Calculated properties

Ru$_2$PtNi(11$\bar{2}$0) surface (space group P3m1, No. 156), 4.0-Å-thick slab by LDA (remark: doubtful) → electron work function 4.8 eV
ordered Zr$_{0.5}$Ti$_{0.5}$GeSi(100) surface (space group C2, No. 5), 6.5-Å-thick slab by GGA-PBEsol → electron work function 4.2 eV
Ta$_2$GaC, (10-10) film, thickness: approx. 8 Å, indexing: ordered cell, substitution: Mg for outermost Ga by GGA-PBEsol → electron work function 4.0 eV
delta-Ni$_2$Si(001) surface, 3.5-Å-thick slab by GGA-PBEsol → electron work function 4.4 eV [expt.: Ni2Si (Pnma): work function 4.9 eV]
TiSnSe$_4$ (space group P2/m, No. 10), sheet, layer count 2 by LDA → electron work function 6.0 eV
TaTiC2 (space group P4/mmm), (110) surface, 6.6 Å film by GGA-PBE → electron work function 3.7 eV
C49 HfSi$_2$(001) surface (space group Cmcm, No. 63), 7.3-Å-thick slab by r²SCAN → electron work function 4.3 eV [expt.: HfSi2 (Cmcm): work function 4.51 eV (298 K)]
RuPdSi2 (space group P21), (001) surface, 9.4 Å film by GGA-PBEsol → electron work function 4.8 eV